[DFT (PBEsol)] KCa2InCl6 (space group R3): calculated min. direct gap = 3.675 eV
[hybrid DFT (HSE06)] CaLaRu2Sn2 (space group P4mm), +3% biaxial strain in the (001) plane: mean atomic volume = 25.4 A^3/atom